compound, space group, system, method, remark, result, expt.
β-Si3N4(0001) with 6.0 NH2 and 6.0 NH per nm², -, "Al atom (in AlClH2N; bonded to N and Cl, and to 3 N of the surface) of the adsorbed product of the step N-AlMeCl* + NH3 → N-AlCl(NH2)* + CH4 (earlier: AlMe2Cl monomer binds at N-H and loses Me as CH4), coverage 0.67 per nm²", r2SCAN ΔSCF on r2SCAN+rVV10 geometries, "its lab check passed, but had no case like this; its calibration, in a metal, may not carry over; the product may have lower forms", "core-level Al 2p3/2 binding energy (from the vacuum level of the adsorbate-free surface, calibrated to one measured line) 77.61 eV", -
antipolar o-Hf0.5Zr0.5O2 (Pbca) with Ti substituted at 6.25% of the cation sites, -, "epitaxially strained to the (001) plane of the polar phase at 0% biaxial strain, in its own lowest-energy orientation, single Hf15Zr15Ti2O64 SQS", DFT (r2SCAN), not checked against measurements, energy relative to the polar Pca21 film -6.2 meV per formula unit, -
amorphous In-Ga-Zn-O (In:Ga:Zn = 1:3:2), -, "Zn atom (bonded to 3 O; to 4 O without the defect; 2.70 Å from the defect) at an O vacancy (charge +2; the missing O was bonded to 2 Ga and 1 Zn; nearest metals Ga at 2.3 Å, Zn at 2.7 Å, Ga at 3.2 Å, Ga at 3.4 Å and Zn at 3.5 Å)", LAK on r2SCAN geometries, such values missed their lab check; a learned potential made the glass, quadrupole coupling C_Q of ⁶⁷Zn 53.6 MHz, -
wurtzite AlN with Sr on 8.33% of the cation sites and Ti on 8.33% of the cation sites, -, "stress-free, one quasi-random Al40Sr4Ti4N48 cell", DFT (LDA), -, longitudinal sound speed along c at open circuit 9.31 km/s, -
gas-phase dissociative electron attachment e⁻ + Bi(OMe) → Bi + OCH3⁻, -, -, PBE0-D3(BJ)//ωB97X-D3(BJ), not checked against measurements, thermochemical threshold energy at 0 K 0.72 eV, -
Cu, Fm-3m, Cl on Cu's site, LAK + defect scattering theory, -, residual resistivity in the dilute limit 8.68 μΩ cm per at.%, -
symmetric tilt grain boundary (1 1 10)[1-10] of C11b-type MoSi2, -, -, DFT (r2SCAN), not checked against measurements, grain boundary energy 2.257 J/m²; excess volume per area 0.29 Å, -
α-cristobalite SiO2(101) with 4.9 single silanols per nm², -, "etch step (*O)3SiBr + H2O(g) → (*O)3Si(OH) + HBr(g) (H2O replacing Br), 1.63 nm² cell", r2SCAN+rVV10, -, "theoretical gap of the thin slab with its surface states (before the step) 6.37 eV; theoretical gap of the thin slab with its surface states (at the transition state) 5.27 eV; theoretical gap of the thin slab with its surface states (after the step, with any gaseous product gone) 6.72 eV", -
wurtzite AlN, "P63mc, #186", "Zn at the Al position (Zn(Al)), charge-state-specific ground-state geometry", hybrid DFT (HSE06), not checked against measurements, transition level above valence band (0/-1) 0.90 eV; pressure coefficient of the transition level's height above the valence band (0/-1) 1 meV/GPa; pressure coefficient of the transition level's depth below the conduction band (0/-1) 43 meV/GPa, "AlN (wurtzite, P63mc): defect level above the valence band = 740 meV (film, for Zn, acceptor, photoluminescence)"
gaseous ZrCl, -, name: zirconium monochloride, B2GP-PLYP-D3(BJ)//ωB97X-D3(BJ), not checked against measurements; a ground state's spin is unsure, adiabatic ionization energy 6.46 eV, -
Er-doped polar orthorhombic ZrO2 (Pca2₁) with Er on 6.25% of cation sites and charge-compensating vacancies on 1.56% of O sites, -, "(111) film, 0% biaxial strain, Zr30Er2O63 SQS cell, single domain, axis 1 = long axis, axis 3 ∥ P (fluorite reference)", DFT (PBEsol), not checked against measurements, elastic constant C44 76 GPa; elastic constant C55 73 GPa; elastic constant C66 106 GPa, -
peracetic acid (PAA) oxidation of the Si–Si bond of the Si model cluster SiH(SiH3)(OH)–SiH3 in aqueous solution, -, "microsolvated by 3 additional H2O, c(etchant) = 1 mol/L, oxidation in multiple steps", PBE0-D3(BJ)/SMD//B3LYP-D4, this method missed its lab check, "Gibbs energy of the reactant complex relative to the separated reactants (25 °C) 16.5 kJ/mol; Gibbs energy of the intermediate relative to the separated reactants (adduct, 25 °C) 69.7 kJ/mol; Gibbs energy of the second transition state relative to the separated reactants (Si-O forms, Si-Si breaks and O-O breaks, 25 °C) 75.3 kJ/mol; Gibbs energy of the product complex relative to the separated reactants (25 °C) -491.6 kJ/mol", -
"acetic acid adsorbed on aminated monoclinic HfO2(001), with 3.8 bridging NH2 and 3.8 bridging OH per nm²", -, "coverage 0.95 per nm², reacted: split into C2H3O2 (on Hf) and H (on N), 1 O-H bond opened", HSE06-D3//r2SCAN+rVV10, "not checked against measurements; the surface is metastable, as it has a lower form; other products may be lower", reactive adsorption energy from the gas (negative if exothermic) -1.77 eV, -
amorphous In-Ga-Zn-O (In:Ga:Zn = 1:1:2), -, "O atom (bonded to 1 In, 1 Ga and 1 Zn at 1.89 to 2.08 Å), sample 5, generated by quenching, no defect introduced", DFT (r2SCAN), "such values missed their lab check; a learned potential made the glass; the sign means little, as η is near 1", quadrupole coupling C_Q of ¹⁷O 4.22 MHz; field-gradient asymmetry η 0.95, -
"polar orthorhombic (Pca21) Hf0.5Zr0.5O2 with Y on 3.12% of the cation sites, Gd on 3.12% of the cation sites and compensating vacancies on 1.56% of the O sites", -, "stress-free, one quasi-random Hf15Zr15YGdO63 cell, single domain, axis 1 the long one and 3 along the polarization as counted from fluorite", hybrid DFT (HSE06), not checked against measurements, piezoelectric constant e33 -1.25 C/m²; piezoelectric constant e31 -1.64 C/m²; piezoelectric constant e32 -1.52 C/m²; piezoelectric constant e15 -0.27 C/m²; piezoelectric constant e24 0.55 C/m², -
one O atom on free-standing monolayer 1H-MoS2 with O in place of one S of the upper face, -, where it lands from below, HSE06-D3(BJ) on r2SCAN+rVV10 geometries, -, theoretical gap between the filled and empty levels at Γ (in a periodic sheet of 81 atoms) 2.13 eV, -